{"formula": "Sb2Tl", "sg": "P6/mmm, #191", "xc": "PBEsol+SOC", "density of states within about 0.2 eV of the Fermi energy [states/eV per atom]": 0.507}
{"formula": "In3NSb2", "sg": "Cm", "xc": "mBEEF", "remark": "doubtful: the cells may differ in a second way, such as a distortion that only some of them made, so their differences needn't come from the stated change", "density of states within about 0.2 eV of the Fermi energy [states/eV per atom]": 0.354}
{"formula": "AlMn5", "sg": "Cmmm, #65", "xc": "DFT (LDA)", "density of states within about 0.2 eV of the Fermi energy [states/eV per atom]": 1.204, "DOS spin polarization near EF [%]": 50.62, "maximum site-projected spin moment [Bohr magnetons]": 2.282}
{"formula": "Cu2IrMo2Pt3", "sg": "Pmm2, #25", "xc": "vdW-DF-C09", "density of states within about 0.2 eV of the Fermi energy [states/eV per atom]": 0.887}
{"formula": "BaCaLaSrTe4", "sg": "P2/m, #10", "xc": "HISS", "density of states within about 0.2 eV of the Fermi energy [states/eV per atom]": 0.291}
{"formula": "InNi2Y", "sg": "P6_3/mmc, #194", "xc": "PBEsol+SOC", "density of states within about 0.2 eV of the Fermi energy [states/eV per atom]": 0.668}
{"formula": "K2Pd", "sg": "P6/mmm, #191", "xc": "WC", "density of states within about 0.2 eV of the Fermi energy [states/eV per atom]": 0.315, "average electron speed at the Fermi level [10⁵ m/s]": 6.999}
{"formula": "Co2NbPb", "sg": "Fm-3m, #225", "xc": "DFT (LDA)", "density of states within about 0.2 eV of the Fermi energy [states/eV per atom]": 1.259, "average electron speed at the Fermi level [10⁵ m/s]": 1.599, "DOS spin polarization near EF [%]": -56.54, "maximum site-projected spin moment [Bohr magnetons]": 0.628}
{"formula": "Au5Ir", "sg": "C2/m, #12", "xc": "DFT-PBEsol", "density of states within about 0.2 eV of the Fermi energy [states/eV per atom]": 0.607, "DOS spin polarization near EF [%]": -6.38, "maximum site-projected spin moment [Bohr magnetons]": 0.333}
{"formula": "AgRhSi2", "sg": "P21/m", "xc": "DFT-HSE06", "remark": "doubtful", "density of states within about 0.2 eV of the Fermi energy [states/eV per atom]": 0.198}
{"formula": "Co4Sc2TiZr", "sg": "P4/mmm, #123", "case": "+2.4% isotropic strain within the (100) plane", "xc": "DFT-PBEsol", "density of states within about 0.2 eV of the Fermi energy [states/eV per atom]": 0.654, "DOS spin polarization near EF [%]": 22.33, "maximum site-projected spin moment [Bohr magnetons]": 0.734, "strain energy [meV/atom]": 11.33, "mean in-plane stress σ∥ (positive = tensile) [GPa]": 5.139}
{"formula": "Se4Sr2V", "sg": "I4/mmm, #139", "xc": "DFT-PBEsol", "density of states within about 0.2 eV of the Fermi energy [states/eV per atom]": 0.459, "DOS spin polarization near EF [%]": 78.51, "maximum site-projected spin moment [Bohr magnetons]": 0.949}